Task: estimate the PBEsol result for ZnCdGe2O6 in R3.
Answer: V/N 10.1 Å3/atom

Task: estimate the MACE-MPA-0 (machine-learned potential) result for Zr6ZnSb2 in P-62m.
Answer: V/N 21.8 Å3/atom